First-principles data

Task: estimate the r²SCAN+rVV10 result for the (10-10) surface of NiAs-type AlP (P63/mmc) (9.3 Å film).
Answer: density of states within about 0.2 eV of the Fermi level 0.180 states/eV per atom

Q: What does r²SCAN+rVV10 give for Nb₂MoNi(110) (P4/mmm, no. 123) (4.5 Å thin film)?
A: The density of states within about 0.2 eV of the Fermi level is 0.739 states/eV per atom.

Task: estimate the rev-vdW-DF2 result for Pd₅Ag(010) (Cmmm, no. 65) (17.6 Å thin film) (remark: doubtful).
Answer: density of states within about 0.2 eV of the Fermi level 1.468 states/eV per atom

Q: What does LDA give for InNiBi(110) (F-43m, no. 216) (4.5 Å thin film)?
A: The density of states within about 0.2 eV of the Fermi level is 0.525 states/eV per atom.

Q: What does GGA-PBEsol give for Fe₅Ga(100) (Cmmm, no. 65) (5.9 Å thin film)?
A: The density of states within about 0.2 eV of the Fermi level is 1.007 states/eV per atom, the spin polarisation near the Fermi level is -27.31 % and the largest spin moment on one atom is 2.538 μB.

Task: estimate the HSEsol result for Sr₂Pd₂In₃ (C2/m, no. 12).
Answer: density of states within about 0.2 eV of the Fermi level 0.391 states/eV per atom

Task: estimate the BLYP+U result for Ti₂AlO₅(001) (Cmcm, no. 63) (14.5 Å thin film).
Answer: density of states within about 0.2 eV of the Fermi level 0.511 states/eV per atom

Task: estimate the r²SCAN result for RhAuCu₂(110) (P4/mmm, no. 123) (5.8 Å thin film).
Answer: density of states within about 0.2 eV of the Fermi level 1.092 states/eV per atom